WC run on WSSe, 2D form, in-plane ε_xx = ε_yy = +1.5% finished: E_strain = 6.809 meV atom⁻¹, average in-plane stress (tensile positive) = 2.343 N/m
PET-MAD-S 1.6 (machine-learned potential) run on MoNbRu₂ (I4/mmm, #139), applied [001]–[110] shear of +3.6% finished: E_strain = 2.487 meV atom⁻¹, τ = 1.455 GPa
PET-MAD-S 1.6 (machine-learned potential) run on zirconium oxysulfide (P2₁3, #198), +1.5% strain along [111], no Poisson relaxation finished: E_strain = 2.288 meV atom⁻¹, stress along the uniaxial loading direction (positive for tension) = 3.097 GPa
CHGNet 0.3.0+D3(BJ) (machine-learned potential) run on Mo₃Se₅S, 2D form, in-plane ε_xx = ε_yy = +0.75% finished: E_strain = 1.399 meV atom⁻¹, average in-plane stress (tensile positive) = 1.000 N/m
CHGNet 0.3.0+D3(BJ) (machine-learned potential) run on GaBNP (P-6m2), -2.4% biaxial strain in the (0001) plane finished: E_strain = 24.70 meV atom⁻¹, direction-averaged in-plane stress σ_ip (positive for tension) = -11.88 GPa
PBE+D3(BJ) run on Ag₂MnSiO₄ (P3̄m1, #164), (0001)-plane biaxial strain: +3% (remark: doubtful) finished: E_strain = 23.96 meV atom⁻¹
PBE+D3(BJ) run on Mo2S2SeTe (P3m1), +2% uniaxial strain along [0001] finished: E_strain = 1.220 meV atom⁻¹, stress along the uniaxial loading direction (positive for tension) = 1.134 GPa
rigid-ion Morse (force field) run on ZrGeO4 (I41/a), -1.2% biaxial strain in the (110) plane finished: E_strain = 3.798 meV atom⁻¹, direction-averaged in-plane stress σ_ip (positive for tension) = -4.842 GPa
PET-OMat-S (machine-learned potential) run on GeSb2Se2Te2 (R-3m), -3% biaxial strain in the (0001) plane finished: E_strain = 12.27 meV atom⁻¹, direction-averaged in-plane stress σ_ip (positive for tension) = -1.947 GPa
MACE-MPA-0 (machine-learned potential) run on Zn₃InGaO₆ (R3m, #160), +3% uniaxial deformation along [0001] finished: E_strain = 5.731 meV atom⁻¹, stress along the uniaxial loading direction (positive for tension) = 5.045 GPa
GGA-PBEsol run on rock-salt hafnium monocarbide, (110) in-plane biaxial strain of +1%, no out-of-plane cell relaxation (remark: doubtful) finished: E_strain = 4.604 meV atom⁻¹
SevenNet-l3i5 (machine-learned potential) run on Hf2Zr3O10 (R-3m), +3% biaxial strain in the (0001) plane, other dimensions held finished: E_strain = 30.34 meV atom⁻¹, direction-averaged in-plane stress σ_ip (positive for tension) = 13.58 GPa